## NbRh3 (space group Pm-3m), Nb 3d core level, reference: niobium, in space group 229
r2SCAN results
binding energy E_B (E_F = 0): 203.94 eV
core-level shift (CLS): 1.64 eV
core-level shift excluding final-state screening: 1.57 eV
final-state contribution to the core-level shift: 0.08 eV

## V₃Sn (space group No. 223), Sn(3d) photoemission peak, reference: white tin, in space group 141
r2SCAN results
binding energy E_B (E_F = 0): 484.70 eV
core-level shift (CLS): -0.20 eV
core-level shift excluding final-state screening: -0.48 eV
final-state contribution to the core-level shift: 0.28 eV

## B2 FeCo (space group Pm-3m), Co 2p core level, reference: CoTe2, in space group 164
r2SCAN results
binding energy E_B (E_F = 0): 779.06 eV
core-level shift (CLS): 1.00 eV
core-level shift excluding final-state screening: 1.08 eV
final-state contribution to the core-level shift: -0.08 eV

## U₂₀Si₁₆C₃ (space group No. 191), C(1s) photoemission peak, reference: graphite, in space group 194
r2SCAN results
binding energy E_B (E_F = 0): 281.68 eV
core-level shift (CLS): -2.72 eV
core-level shift excluding final-state screening: -1.17 eV
final-state contribution to the core-level shift: -1.55 eV

## Ni₃Sn (space group No. 194), Ni(2p) photoemission peak, reference: NiAl, in space group 221
r2SCAN results
binding energy E_B (E_F = 0): 852.11 eV
core-level shift (CLS): -0.69 eV
core-level shift excluding final-state screening: -0.45 eV
final-state contribution to the core-level shift: -0.24 eV

## Zr₃AlC₂ MAX phase (space group No. 194), Al(2p) photoemission peak, reference: aluminium, in space group 225
r2SCAN results
binding energy E_B (E_F = 0): 71.72 eV
core-level shift (CLS): -0.98 eV
core-level shift excluding final-state screening: -1.02 eV
final-state contribution to the core-level shift: 0.03 eV

## D019 Ti₃In (space group No. 194), In(3d) photoemission peak, reference: indium, in space group 139
r2SCAN results
binding energy E_B (E_F = 0): 443.02 eV
core-level shift (CLS): -0.88 eV
core-level shift excluding final-state screening: -0.81 eV
final-state contribution to the core-level shift: -0.06 eV

## WC-type NbN (space group P-6m2), Nb 3d core level, reference: niobium, in space group 229
r2SCAN results
binding energy E_B (E_F = 0): 203.88 eV
core-level shift (CLS): 1.58 eV
core-level shift excluding final-state screening: 1.24 eV
final-state contribution to the core-level shift: 0.34 eV

## Ag₃SbSe₄ (space group No. 121), Se(3d) photoemission peak, reference: 2H-NbSe2, in space group 194
r2SCAN results
binding energy E_B (E_F = 0): 53.95 eV
core-level shift (CLS): 0.85 eV
core-level shift excluding final-state screening: 0.52 eV
final-state contribution to the core-level shift: 0.33 eV

## Ti7MoN8 (space group Fm-3m), Ti 2p core level, reference: titanium, in space group 194
r2SCAN results
binding energy E_B (E_F = 0): 454.87 eV
core-level shift (CLS): 1.07 eV
core-level shift excluding final-state screening: 1.14 eV
final-state contribution to the core-level shift: -0.07 eV

## hexagonal tungsten carbide (space group No. 187), C(1s) photoemission peak, reference: graphite, in space group 194
r2SCAN results
binding energy E_B (E_F = 0): 282.44 eV
core-level shift (CLS): -1.96 eV
core-level shift excluding final-state screening: -0.92 eV
final-state contribution to the core-level shift: -1.05 eV

## Ti₂Rh (space group No. 139), Ti(2p) photoemission peak, reference: titanium, in space group 194
r2SCAN results
binding energy E_B (E_F = 0): 453.80 eV
core-level shift (CLS): 0.00 eV
core-level shift excluding final-state screening: -0.13 eV
final-state contribution to the core-level shift: 0.13 eV

## Sr₅In₂Bi₆ (space group No. 55), In(3d) photoemission peak, reference: indium, in space group 139
r2SCAN results
binding energy E_B (E_F = 0): 444.08 eV
core-level shift (CLS): 0.18 eV
core-level shift excluding final-state screening: -0.06 eV
final-state contribution to the core-level shift: 0.24 eV

## Ti₅Ge₃ (space group No. 193), Ti(2p) photoemission peak, reference: titanium, in space group 194
r2SCAN results
binding energy E_B (E_F = 0): 453.82 eV
core-level shift (CLS): 0.02 eV
core-level shift excluding final-state screening: 0.04 eV
final-state contribution to the core-level shift: -0.02 eV

## CoPd8 (space group I4/mmm), Pd 3d core level, reference: palladium, in space group 225
r2SCAN results
binding energy E_B (E_F = 0): 335.30 eV
core-level shift (CLS): 0.22 eV
core-level shift excluding final-state screening: 0.10 eV
final-state contribution to the core-level shift: 0.12 eV

## Sr₂Nb₅O₉ (space group No. 123), O(1s) photoemission peak, reference: IrO2, in space group 136
r2SCAN results
binding energy E_B (E_F = 0): 531.07 eV
core-level shift (CLS): 1.07 eV
core-level shift excluding final-state screening: 0.38 eV
final-state contribution to the core-level shift: 0.69 eV

## divanadium carbide (space group No. 60), V(2p) photoemission peak, reference: vanadium, in space group 229
r2SCAN results
binding energy E_B (E_F = 0): 512.65 eV
core-level shift (CLS): 0.55 eV
core-level shift excluding final-state screening: 0.46 eV
final-state contribution to the core-level shift: 0.09 eV

## monoclinic barium iridate (space group No. 12), Ir(4f) photoemission peak, reference: iridium, in space group 225
r2SCAN results
binding energy E_B (E_F = 0): 61.63 eV
core-level shift (CLS): 0.83 eV
core-level shift excluding final-state screening: 0.70 eV
final-state contribution to the core-level shift: 0.13 eV

## MnFeGe (space group P-3m1), Ge 3d core level, reference: germanium, in space group 227
r2SCAN results
binding energy E_B (E_F = 0): 28.84 eV
core-level shift (CLS): -0.52 eV
core-level shift excluding final-state screening: -0.16 eV
final-state contribution to the core-level shift: -0.37 eV

## BaCaAl (space group No. 107), Ca(2p3/2) photoemission peak
HSE06 results
binding energy E_B (E_F = 0): 345.34 eV

## Sc5Ge4 (space group Pnma), Sc 2p core level, reference: scandium, in space group 194
r2SCAN results
binding energy E_B (E_F = 0): 398.57 eV
core-level shift (CLS): 0.27 eV
core-level shift excluding final-state screening: 0.09 eV
final-state contribution to the core-level shift: 0.18 eV

## C49 hafnium disilicide (space group No. 63), Si(2p) photoemission peak, reference: silicon, in space group 227
r2SCAN results
binding energy E_B (E_F = 0): 99.23 eV
core-level shift (CLS): 0.44 eV
core-level shift excluding final-state screening: 0.80 eV
final-state contribution to the core-level shift: -0.37 eV

## D022 VNi3 (space group I4/mmm), V 2p core level, reference: vanadium, in space group 229
r2SCAN results
binding energy E_B (E_F = 0): 513.26 eV
core-level shift (CLS): 1.16 eV
core-level shift excluding final-state screening: 1.24 eV
final-state contribution to the core-level shift: -0.09 eV

## ZrCu₂Zn₂₀ (space group No. 227), Zr(3d) photoemission peak, reference: zirconium, in space group 194
r2SCAN results
binding energy E_B (E_F = 0): 178.95 eV
core-level shift (CLS): 0.15 eV
core-level shift excluding final-state screening: 0.18 eV
final-state contribution to the core-level shift: -0.03 eV